DFT results

| formula | functional | remark | energy change on exchange with a surface atom [eV] |
|---|---|---|---|
| isolated Co adatom on Cu(111) whose top layer contains Mg at a fraction of 1/4 | r2SCAN+rVV10 | the added element's arrangement is assumed | -0.224 |
| Ti_1 on Ir(110) | DFT-PBEsol | - | -0.045 |
| a single Al adatom on Al(111) with Ir in a quarter of its top layer | r2SCAN+rVV10 | a lower site may have been missed; the adatom is metastable, as it's lower once it enters or rearranges the surface; the added element's arrangement is assumed | -2.437 |
| In_1 on Rh(110) | DFT-PBEsol | - | 0.366 |
| a single Ru adatom on Ta(110) with Co in a quarter of its top layer | DFT-PBEsol | the adatom is metastable, as it's lower once it enters or rearranges the surface; it's partly embedded in the top layer; the added element's arrangement is assumed | -0.234 |